| compound | symmetry | theory | result |
|---|---|---|---|
| IrCaGe2 | Immm | r2SCAN meta-GGA | formation energy -0.65 eV per atom |
| Zr3As2P | Immm | r2SCAN meta-GGA | nearest neighbours (Zr–P) 2.59 Å; nearest neighbours (Zr–As) 2.70 Å |